## ordered SnTe0.25S0.75 (#6), CB electrons
HSE06+SOC results
Seebeck coefficient at 900 K (doping 1e+18 per cm³): -130 μV/K
Seebeck coefficient at 900 K (doping 1e+19 per cm³): -426 μV/K
Seebeck coefficient at 900 K (doping 1e+20 per cm³): -266 μV/K
Seebeck coefficient at 900 K (doping 1e+21 per cm³): -122 μV/K

## ZnMoO4 (#15), CB electrons
HSE06+SOC results
Seebeck coefficient at 300 K (doping 1e+18 per cm³): -656 μV/K
Seebeck coefficient at 300 K (doping 1e+19 per cm³): -458 μV/K
Seebeck coefficient at 300 K (doping 1e+20 per cm³): -263 μV/K
Seebeck coefficient at 300 K (doping 1e+21 per cm³): -93 μV/K

## NaTb(SO4)2·H2O (P3121)
r²SCAN results
mean electronic permittivity: 2.56

## Zn2NF (Pna21), electrons
r²SCAN+SOC results
Seebeck coefficient at 300 K (doping 1e+18 per cm³): -367 μV/K
Seebeck coefficient at 300 K (doping 1e+19 per cm³): -180 μV/K
Seebeck coefficient at 300 K (doping 1e+20 per cm³): -53 μV/K

## DyNiGe (#62)
r²SCAN results
plasma energy (a): 3.2 eV
plasma energy (b): 4.2 eV
plasma energy (c): 3.3 eV

## HfZrGe2O8 (#119), evaluated at temperature T = 600 K
r²SCAN results
lattice thermal conductivity within one 100 nm grain (a): 4.4 W/(m K)
lattice thermal conductivity within one 100 nm grain (b): 4.4 W/(m K)
lattice thermal conductivity within one 100 nm grain (c): 4.9 W/(m K)

## AgCuIn2Te2Se2 (#5), CB electrons
HSE06+SOC results
highest power factor over relaxation time (300 K): 1.1 ×10¹⁰ W/(m K² s)
highest power factor over relaxation time (600 K): 2.9 ×10¹⁰ W/(m K² s)
highest power factor over relaxation time (900 K): 6.5 ×10¹⁰ W/(m K² s)

## Sr2CuO2F2 (I4/mmm), at 300 K
r²SCAN results
lattice thermal conductivity within one 100 nm grain (a): 6.0 W/(m K)
lattice thermal conductivity within one 100 nm grain (b): 6.0 W/(m K)
lattice thermal conductivity within one 100 nm grain (c): 3.3 W/(m K)

## MgBe2As2 (P-3m1), at 300 K
r²SCAN results
frequency below which heat is carried in 100 nm grains (50%): 114 cm-1
frequency below which heat is carried in 100 nm grains (90%): 192 cm-1

## Sc3GeSe2 (#71)
r²SCAN results
vibrational free energy (50 K): 32 meV/atom
vibrational free energy (100 K): 30 meV/atom
vibrational free energy (200 K): 13 meV/atom
vibrational free energy (298 K): -15 meV/atom
vibrational free energy (600 K): -142 meV/atom
vibrational free energy (1000 K): -370 meV/atom

## MgCdO2 (#122)
r²SCAN results
strongest infrared line: 468 cm-1
strongest infrared line's intensity: 688 km/mol
total infrared intensity: 2014 km/mol
highest polar longitudinal frequency: 624 cm-1

## MgNb2O6 (Pbcn)
r²SCAN results
mean linear thermal expansion (1000 K): 8.3 ppm/K
mean linear thermal expansion (1300 K): 8.4 ppm/K